Computed values

hydroxylated (101) face of α-cristobalite SiO2 with 4.9 OH nm⁻² present as single silanols, band of the umbrella of CH3 bonded to Si (3 modes per cell) at the reacting site before the step O-SiMe3* + MgCp2 → O-Mg(C5H5)* + Si(C5H5)Me3 (earlier: SiMe3(NMe2) binds at O-H and loses NMe2 as HNMe2), simulation cell of 1.6 nm² / r2SCAN+rVV10 (remark: such values missed their lab check in r2SCAN+rVV10) / harmonic vibrational frequency (intensity-weighted average): 1272 1/cm / harmonic frequency with H replaced by D: 1013 1/cm
otherwise pristine 2×1-reconstructed silicon (001) surface, band of the scissor of SiH2 bonded to two Ge (one mode per cell) at the reacting site before the step SiH2* → SiH* + H* (bridging neighbouring atoms of two dimers in one row (Ge and Ge)), simulation cell of 2.4 nm² / PBEsol / ω_harm: 854 1/cm
clean W(110), band of the Hf-Cl stretch of Cl bonded to Hf and W (one mode per cell) at the reacting site after the step HfCl4 → HfCl3* + Cl*, simulation cell of 1.1 nm² / PBEsol (remark: such values missed their lab check in r2SCAN+rVV10; the product may have lower forms) / ω_harm: 302 1/cm
Ir(111) covered by a quarter monolayer of fcc-hollow O in a (2×2) structure, band of the C-C stretch of CH bonded to two C, Ir and Pt (mixed with the C-C stretch of CH bonded to two C and Pt; bend of CH bonded to two C, Ir and Pt; one mode per cell) at the reacting site after the step Pt(MeCp)Me3 → C9H15Pt* + H* (Pt(MeCp)Me3 dissociates at a C-H bond of the ring's methyl), simulation cell of 1.0 nm² / PBEsol (remark: such values missed their lab check in r2SCAN+rVV10; the product may have lower forms) / ω_harm: 1288 1/cm
rock-salt magnesium monoxide, B_Mg-Ti_Mg complex, charge +1, C1 symmetry, local vibrational mode: the 3rd highest of 4, mostly of atoms other than the defect's B / RPBE at r2SCAN's lattice (remark: its lab check passed, but had no case like this) / harmonic vibrational wavenumber: 811 1/cm
β-Si3N4(0001) with 6.0 NH2/nm² and 6.0 NH/nm², band of the Ru-N stretch of NH bonded to Ru and Si (mixed with the skeletal bend at Si bonded to four N; one mode per cell) at the reacting site after the step N-H* + Ru(EtCp)(dmpd) → N-Ru(EtCp)* + Hdmpd (dmpd = 2,4-dimethylpentadienyl), simulation cell of 1.5 nm² / r2SCAN+rVV10 (remark: such values missed their lab check in r2SCAN+rVV10; the product may have lower forms; less sure, as it couples to atoms that were held) / ω_harm: 671 1/cm
ferroelectric orthorhombic hafnium(IV) oxide, N_O-Ta_Hf complex, charge +2, at a 3-fold site of O, C1 symmetry, local vibrational mode: the only one / RPBE at r2SCAN's lattice (remark: its lab check passed, but had no case like this; may lie within the host's longitudinal optical band) / harmonic vibrational wavenumber: 797 1/cm
zinc-blende indium monophosphide in F-43m, point defect Si_In, charge +1, Td symmetry, local vibrational mode: the 2nd highest of 2 found about its light atoms, 3-fold degenerate, in a phonon gap / RPBE at r2SCAN's lattice (remark: its lab check passed, but had no case like this; further local modes may be missing) / harmonic vibrational frequency (64-site supercell, single k-point): 204 1/cm
wurtzite zinc monoxide, N_O-N_O complex, charge -1, Cs symmetry, local vibrational mode: the 3rd highest of 3 / HSE06 at r2SCAN's lattice (remark: its lab check passed, but had no case like this; may lie within the host's longitudinal optical band) / harmonic vibrational wavenumber: 607 1/cm
bare Mo(110), band of the rock of CH3 bonded to three Mo (the higher in wavenumber of 2 such; one mode per cell) at the reacting site before the step Me* → CH2* + H* (earlier: Me is adsorbed alone), 1.1 nm² cell / PBEsol (remark: such values missed their lab check in r2SCAN+rVV10) / ω_harm: 584 1/cm
bare Ru(0001), band of the skeletal bend at CH bonded to two C and Ru (mixed with the bend of CH bonded to two C and Ru; the 2nd highest in wavenumber of 4 such; one mode per cell) at the reacting site after the step RuCp2 → C10H9Ru* + H* (RuCp2 dissociates at a C-H bond of a ring), 1.0 nm² cell / r2SCAN+rVV10 (remark: such values missed their lab check in r2SCAN+rVV10; the product may have lower forms) / ω_harm: 804 1/cm
2H-tungsten(IV) selenide, Mo_W-P_Se complex, 2H polytype, at the measured lattice, charge 0, Cs symmetry, local vibrational mode: the 2nd highest of 3, mainly a stretch of W-P / r2SCAN / harmonic vibrational wavenumber: 361 1/cm
3C-carborundum, point defect C_i, 3C polytype, charge +2, D2d symmetry, local vibrational mode: the highest of 2, mainly a stretch of C-C / r2SCAN / harmonic vibrational wavenumber: 1752 1/cm / harmonic vibrational wavenumber after ¹²C → ¹³C isotopic substitution of the defect's C: 1718 1/cm / harmonic vibrational frequency with carbon-13 substituted for carbon-12 at a neighboring site 1.26 Å from the defect's carbon atom: 1719 1/cm
alpha-gallium mononitride, Sc_Ga-N_i complex, charge +2, Cs symmetry, local vibrational mode: the 3rd highest of 3, in a phonon gap / r2SCAN (remark: its lab check passed, but had no case like this) / harmonic vibrational wavenumber: 392 1/cm / localised-mode wavenumber in the harmonic approximation for ¹⁵N rather than ¹⁴N on the defect's N site: 387 1/cm / vibrational frequency in the harmonic approximation with an N at 1.18 Å from the defect's N labeled as ¹⁵N rather than ¹⁴N: 387 1/cm
beta-Ga2O3 in C2/m, Si on Ga's site next to interstitial O, charge +1, at a 4-fold site of Ga and a 3-fold site of O, Cs symmetry, local vibrational mode: the 2nd highest of 5 / r2SCAN (remark: its lab check passed, but had no case like this) / harmonic vibrational wavenumber: 945 1/cm / harmonic vibrational frequency with silicon-30 substituted for the defect's silicon-28 atom: 933 1/cm / harmonic vibrational frequency with ¹⁸O substituted for ¹⁶O at the defect O atom: 942 1/cm / harmonic frequency ω with an O atom 1.64 Å away from the defect's Si labeled as ¹⁸O instead of ¹⁶O: 936 1/cm
OH-terminated α-Al2O3(0001) with 15.3 bridging OH nm⁻², band of the O-H stretch of hydrogen-bonded OH bonded to two Al (the higher in wavenumber of 2 such; one mode per cell) at the reacting site before the step O-SiMe3* + AlMe3 → O-AlMe2* + SiMe4 (earlier: SiMe3(NMe2) binds at O-H and loses NMe2 as HNMe2), simulation cell of 1.4 nm² / PBEsol (remark: such values missed their lab check in r2SCAN+rVV10) / ω_harm: 3674 1/cm